Simulation summary

## Al3Cu2Ta3 [P3m1, no. 156]
PET-OMAD-S (machine-learned potential) results
formation energy: 0.0 eV/atom

## Co5Mo3 [Cmmm, no. 65]
DFT (PBEsol) results
formation energy: 0.0 eV/atom

## Ga2IrTi5 [I4/mmm, no. 139]
MS1 results
remark: doubtful: it includes the strain energy of another functional's geometry
formation energy: -0.5 eV/atom

## SiO2 [Cmc21, no. 36]
SevenNet-l3i5 (machine-learned potential) results
formation energy: -2.8 eV/atom
measured: SiO2 (low quartz (α-quartz), P3121): formation enthalpy -910.9 kJ/mol (298 K)

## IrCoLaGe2 [I-4m2, no. 119]
DFT (PBEsol) results
formation energy: -0.7 eV/atom

## WCoGe [P-62m]
HSE06 hybrid DFT results
remark: doubtful: it includes the strain energy of another functional's geometry
formation energy: 0.1 eV/atom

## Pt12WMo2 [I4/m, no. 87]
r2SCAN meta-GGA results
formation energy: -0.3 eV/atom

## Bi3Fe2SbF16 [Cm, no. 8]
r2SCAN meta-GGA results
formation energy: -2.5 eV/atom

## GaPdMg [P-62m, no. 189]
DFT-LDA results
remark: doubtful: it includes the strain energy of another functional's geometry
formation energy: -0.6 eV/atom

## Sn4Ge6S2TeSe7 [Pm, no. 6]
DFT (PBEsol) results
formation energy: -0.3 eV/atom

## Ti6RhCu [I4/mmm]
PET-MAD-S 1.6 (machine-learned potential) results
formation energy: -0.3 eV/atom

## Ag2Au6Mn [C2/m, no. 12]
PET-OMat-S (machine-learned potential) results
formation energy: -0.1 eV/atom

## Zr3Ta3Si2Ge [P-62m]
PET-OMAD-S (machine-learned potential) results
formation energy: -0.7 eV/atom

## MoW4S6Te4 [Cm, no. 8], two-dimensional crystal, 1 layer
rVV10 results
formation energy: -0.4 eV/atom

## Al9TaTi2 [C2/m, no. 12]
optB88-vdW results
remark: doubtful: it includes the strain energy of another functional's geometry
formation energy: -0.4 eV/atom

## Al2Nb3TaMo2C6 [Pm, no. 6]
r2SCAN meta-GGA results
formation energy: -0.3 eV/atom

## MoW3S4Te4 [Cm, no. 8]
rVV10 results
formation energy: -0.4 eV/atom

## Fe5Si [P-3m1, no. 164]
DFT-LDA results
remark: doubtful: it includes the strain energy of another functional's geometry
formation energy: -0.3 eV/atom

## MgLi2SiS4 [I-42m]
optB88-vdW results
formation energy: -1.4 eV/atom

## TiCoSn [Pnma]
optPBE-vdW results
remark: doubtful: it includes the strain energy of another functional's geometry
formation energy: -0.3 eV/atom

## Ir6Sc2B [Fm-3m, no. 225]
optB88-vdW results
remark: doubtful: it includes the strain energy of another functional's geometry
formation energy: -0.8 eV/atom

## β-V2O5
DFT-LDA results
remark: doubtful: it includes the strain energy of another functional's geometry
formation energy: -2.6 eV/atom
measured: V2O5 (Pmmn): formation enthalpy -373 kcal/mol, or -2.31 eV/atom (298 K)

## WSe3 [Cmcm, no. 63]
DFT-LDA results
remark: doubtful: it includes the strain energy of another functional's geometry
formation energy: 0.0 eV/atom

## Ba2GeTe4 [P21/m, no. 11]
DFT (PBEsol) results
formation energy: -1.0 eV/atom